Calculated properties

When a surface Al atom (bonded to 6 Ru and 4 Al, and to Zr of the adsorbate; level with the adsorbate-free surface's top heavy atom) beside intact adsorbed Zr(NMe2)4 on pristine RuAl(110) (surface coverage 1.00 nm⁻²) is calculated with RPBE ΔSCF on r²SCAN+rVV10 geometries (remark: its lab check passed, but had no case like this), the Al 2p3/2 BE shift from the substrate signal is 0.21 eV. When an oxygen vacancy (VO) in cubic indium oxide (net magnetization 0 μB (q = +2), 1 μB (q = +1)) is calculated with DD-r²SCAN (remark: the host also self-traps holes; such values missed their lab check), the free-to-bound emission linewidth at 0 K (hole capture in charge state +1) is 0.42 eV. We ran PBEsol ΔSCF on r²SCAN+rVV10 geometries on a surface Zn atom (bonded to 4 O; 1.2 Å below the adsorbate-free surface's top heavy atom; one of 3 alike) beside the adsorbed product of the step O-H* + WF6 → O-WF5* + HF on hydroxylated wurtzite ZnO(0001), with 5.6 bridging OH per nm² (coverage 0.92 per nm²) (remark: its lab check passed, but had no case like this; the slab has an unscreened polarization field; the slab's own field lowers the top's lines by roughly 0.2 eV against the substrate's; the product may have lower forms) and found that its Zn 2p3/2 BE shift from the substrate signal is 0.47 eV. When the gas-phase dissociation Mg(NH2)(NEtMe)⁺ → Mg(NH2)⁺ + NEtMe is calculated with ωB97M-V//ωB97X-D3(BJ) (remark: not checked against measurements), the reaction energy for dissociation at 0 K is 2.87 eV. We ran RPBE + transition-state theory with a kT/h prefactor on oxygen vacancy near the a-HfO<sub>2</sub>/a-In<sub>3</sub>GaZn<sub>2</sub>O<sub>8</sub> interface (2.9 Å into the amorphous In3GaZn2O8 from interface 1, total charge 0, reaction: the O vacancy + H2 → 2 H on its cations) (remark: one path at one site in one model; the reactants have a lower arrangement; not checked against measurements) and found that its order of magnitude, log10(k/s⁻¹), of the forward rate with zero-point vibrational energy correction at 125 °C is -1.1 and its order of magnitude, log10(k/s⁻¹), of the forward rate with zero-point vibrational energy correction at 400 °C is 4.9. We ran rev-vdW-DF2 on a cluster of 4 Ni atoms on the clean β-Si<sub>3</sub>N<sub>4</sub>(0001) surface (most stable configuration found, no reaction with the surface) (remark: the same calculation in r2SCAN+rVV10 missed its lab check; the program warned about an electronic state; the surface is metastable, as it has a lower form) and found that its average binding energy per atom of the supported cluster, free-atom reference (positive = bound) is 4.59 eV. We ran LC-ωPBE-D3(BJ)/SMD//B3LYP-D4 on the solution-phase oxidation by HO<sub>2</sub>⁻ of the Si–Si linkage in SiH<sub>2</sub>(OH)–SiH<sub>2</sub>SiH<sub>3</sub> (a cluster mimicking silicon, with water as solvent) (1 M etchant, +3 explicit H2O, multi-step oxidation) (remark: this method missed its lab check) and found that its G<sub>rel</sub> of the reactant complex (RC) at 25 °C, with the infinitely separated reactants set to zero is -4.7 kJ mol⁻¹, its first transition-state free energy referenced to the reactants at infinite separation (silicon–oxygen bond formation, 25 °C) is 23.2 kJ mol⁻¹, its ΔG(separated reactants → intermediate adduct) at 25 °C is -0.5 kJ mol⁻¹, its Gibbs free energy of TS2 (Si–O formation, Si–Si and O–O cleavage, H transfer) relative to the separated reactants at 25 °C is 39.7 kJ mol⁻¹ and its free energy of the product complex with respect to the isolated reactants at 25 °C is -524.4 kJ mol⁻¹. We ran PBEsol on rescaled r²SCAN geometries on a free-standing (100) nanofilm (thickness 0.95 nm) of molybdenum (Im-3m) (thickness of 6 atomic planes) (remark: this method missed its lab check on elements' work functions) and found that its workfunction ϕ is 3.95 eV. When Mo(N(CH<sub>3</sub>)<sub>2</sub>)(NH<sub>3</sub>)(ad) → Mo(NH<sub>3</sub>)(ad) + N(CH<sub>3</sub>)<sub>2</sub>(ad) (β-Mo<sub>2</sub>N(001) slab, Mo/N termination) is calculated with harmonic transition-state theory on RPBE//rev-vdW-DF2, the log10(k<sub>f</sub>/s⁻¹) at 200 °C is 5.1, the log10(k<sub>f</sub>/s⁻¹) at 300 °C is 6.7, the log10(k<sub>f</sub>/s⁻¹) at 400 °C is 7.8 and the log₁₀(k_−1/s⁻¹), reverse step, per site with θ = 1 for each reacting adsorbate, T = 300 °C is 9.8. We ran LAK on r²SCAN geometries on a Ga atom (bonded to 4 O; 2.84 Å from the defect) at an O vacancy holding two H (charge 0; as two H on metals; the missing O was bonded to 2 In and 1 Zn; nearest metals In at 2.0 Å, Zn at 2.3 Å, In at 2.4 Å, Ga at 2.8 Å and Ga at 3.4 Å) in amorphous oxide with a metal composition of In:Ga:Zn = 3:2:1 (remark: such values missed their lab check; a learned potential made the glass) and found that its ⁷¹Ga quadrupole coupling constant (C_Q) is -18.0 MHz. We ran LDA on r²SCAN+rVV10 geometries on the 180° domain wall on (10-10) in wurtzite BeO (the zigzag inversion boundary IDB*, at -4% biaxial strain across the polar axis) (remark: not checked against measurements) and found that its domain wall energy is 299.8 mJ/m² and its domain-wall motion barrier per unit wall area is 720.3 mJ/m². When the aqueous oxidation of the Ge-Ge bond of GeF3-GeH3 (a cluster model of germanium) by H2O2 (3 further explicit waters, etchant at 1 mol/L, multistep oxidation) is calculated with ωB97M-V/SMD//B3LYP-D4 (remark: this method missed its lab check), the free energy of the product complex with respect to the isolated reactants at 25 °C is -369.2 kJ mol⁻¹. When a single F adatom on W(110) is calculated with transition-state theory on RPBE with r²SCAN+rVV10's prefactor (remark: the same calculation in r2SCAN+rVV10 missed its lab check on barriers; only a scale, as the barrier is under 3 kT), the hopping rate per path in the second easiest direction at 400 °C is 3e+11 s⁻¹. We ran r²SCAN+rVV10 + transition-state theory with a kT/h prefactor on a regular Si-O bond near the interface of Si4O5N2 on Si(001) (0.7 Å into the Si from interface 1, total charge 0, reaction: Si-O + H2 → Si-H + H-O) (remark: one path at one site in one model; not checked against measurements) and found that its order of magnitude, log10(k/s⁻¹), of the forward rate with zero-point vibrational energy correction at 125 °C is -2.4, its order of magnitude, log10(k/s⁻¹), of the forward rate with zero-point vibrational energy correction at 400 °C is 4.1, its log10 k_−1 (k_−1 in s⁻¹, reverse step, ZPE-corrected) at 125 °C is -1.0 and its log10 k_−1 (k_−1 in s⁻¹, reverse step, ZPE-corrected) at 400 °C is 4.9. We ran r²SCAN+rVV10 on GaN in the flat-layer P6_3/mmc-type hexagonal structure (planarity imposed), 16.7% of cation sites occupied by La (on a wurtzite-phase (0001) template at +1% epitaxial strain, single quasirandom Ga<sub>40</sub>La<sub>8</sub>N<sub>48</sub> supercell) and found that its average volume per cation is 25.84 Å^3, its ratio of the c to the a lattice parameter is 1.593 and its average in-plane normal stress, (σ<sub>1</sub> + σ<sub>2</sub>)/2, tension positive is -5.8 GPa. We ran r2SCAN on a Ga atom (bonded to 4 O; 3.87 Å from the defect) at an O vacancy (charge +2; the missing O was bonded to 1 In and 2 Ga; nearest metals In at 2.3 Å, Ga at 2.5 Å, Zn at 2.9 Å, Ga at 3.1 Å and Ga at 3.5 Å) in low-density a-InGaZnO<sub>4</sub> model with ρ = 5.53 g·cm⁻³ (remark: such values missed their lab check; a learned potential made the glass) and found that its ⁷¹Ga quadrupole coupling constant (C_Q) is 11.7 MHz and its electric field gradient asymmetry parameter is 0.73. When the etch step *CoCl + *Cl → CoCl2(g) (the Co is an adatom, and takes Cl from the terrace) on (0001) surface of cobalt carrying 7.1 Cl per nm² on the terrace (simulation cell with a 0.84 nm² cross-section parallel to the surface) is calculated with rev-vdW-DF2//r²SCAN+rVV10 (remark: not checked against measurements), the E<sub>a</sub> is 0.09 eV. When a free-standing (011) film of 8 cation layers cut from polar orthorhombic (Pca21) ZrO2 (polar axis c, at +1.5% biaxial strain, with 1 × (OH⁻ added on the positive face and H⁺ added on the negative face) per 39 Å² cell) is calculated with r²SCAN+rVV10 (remark: not checked against measurements), the average cation Bader charge in cation layer 1 (counted from the positive polar surface) is 2.63 e, the average cation Bader charge in cation layer 2 (counted from the positive polar surface) is 2.66 e, the average cation Bader charge in cation layer 3 (counted from the positive polar surface) is 2.67 e, the average cation Bader charge in cation layer 4 (counted from the positive polar surface) is 2.67 e, the average cation Bader charge in cation layer 5 (counted from the positive polar surface) is 2.68 e and the average cation Bader charge in cation layer 6 (counted from the positive polar surface) is 2.67 e. We ran r2SCAN on a Si dangling bond with two Ge back bonds and one O back bond near the interface between a HfO<sub>2</sub>/SiO<sub>2</sub> stack and Si<sub>0.75</sub>Ge<sub>0.25</sub>(001) strained to the Si lattice constant (0.4 Å into the Si0.75Ge0.25 from interface 4, the lower (001) face of Si0.75Ge0.25 against SiO2, total charge 0, reaction: among the atoms of Si-H + HCl, a step that breaks Si-H, O-H and Hf-Cl and forms Si-Cl and H-H) (remark: one path at one site in one model; a more direct path may be much lower; the products have a lower arrangement; not checked against measurements) and found that its reverse barrier is 0.96 eV. We ran HSE06 on an O vacancy near the amorphous-Al<sub>2</sub>O<sub>3</sub>/bixbyite-In<sub>2</sub>O<sub>3</sub>(001) interface (0.0 Å into the bixbyite In2O3 from interface 1, at a site bonded to 1 Al + 2 In) (remark: one site in one model; not converged with the cell's size; this method missed its lab check; includes rebonding) and found that its ΔQ (+2/0) is 15.4 amu^½ Å. We ran ωB97M-V/SMD//B3LYP-D4 with no outer waters on aqueous [LaF(OH)(H2O)6]⁺ (distorted dodecahedral, singlet) and found that its IAO-derived charge on the lanthanum atom is 1.71 e, its IAO charge q(F) of the ligand atom is -0.70 e, its mean q<sub>IAO</sub> per H₂O ligand is 0.10 e, its hydroxide ligand IAO charge is -0.62 e and its maximum hydrogen IAO charge is 0.427 e. When perovskite SrTiO3 with 1 La for Sr and 1 Al for Ti in 4 formula units (lowest arrangement found, (111) film at +2% biaxial strain, space group P1, pseudocubic axes a ≤ b ≤ c, single domain at 0 K and fixed strain) is calculated with LDA (remark: the same calculation in r2SCAN+rVV10 missed its lab check; functionals disagree on how polar it is; for one orientation of the dopants; the cell is polar, so this may be a frozen ferroelectric's response; omits the quantum motion that keeps real SrTiO3 non-polar), the orientationally averaged static dielectric constant is 162, the out-of-plane static dielectric constant is 122, the static k-value in the a direction is 154, the b-axis static dielectric constant is 258 and the c-axis static dielectric constant is 74.8. When SiH<sub>3</sub>I(ads) → SiH<sub>2</sub>I(ads) + H(ads) on Si-terminated CoSi<sub>2</sub>(111) is calculated with harmonic transition-state theory on RPBE//rev-vdW-DF2 (remark: the saddle is mainly another motion than the bond's breaking; the reactant is unbound in this method, so this means little), the log10(k<sub>f</sub>/s⁻¹) at 200 °C is 8.7, the log10(k<sub>f</sub>/s⁻¹) at 300 °C is 9.4 and the log10(k<sub>f</sub>/s⁻¹) at 400 °C is 9.8. We ran r²SCAN+rVV10 on free-standing defect-free H-phase WSe<sub>2</sub> monolayer with one Mo adatom, at 4% biaxial tensile strain (remark: this method missed its lab check; may not be converged) and found that its E<sub>TS</sub> (through-sheet penetration, free atom = 0) is -0.52 eV and its transition-state energy for passing through the sheet, relative to bulk Mo is 5.47 eV.